DFT results

* a free-standing (100) film of 6 cation layers cut from antipolar orthorhombic (Pbca) HfO2, indexed on a 10.0 × 5.2 × 5.0 Å cell, with 2 NH3 taken up on each face per 26 Å² cell: r2SCAN+rVV10 (remark: not checked against measurements; the lowest empty level may be a vacuum state; sensitive to the arrangement of H; the k-mesh can miss a band edge) EA (average of both surfaces) 0.44 eV
* substrate-free ZrO2 film 4 cation layers thick, cut parallel to the (001) plane of the tetragonal P42/nmc crystal, indexed on a 3.6 × 3.6 × 5.2 Å cell, with 2 H2O taken up on each face per 26 Å² cell: r2SCAN+rVV10 (remark: not checked against measurements; it may have no barrier to the lower form; sensitive to the arrangement of H; only metastable; the k-mesh can miss a band edge) χ (bulk CBM, two-surface average) 0.79 eV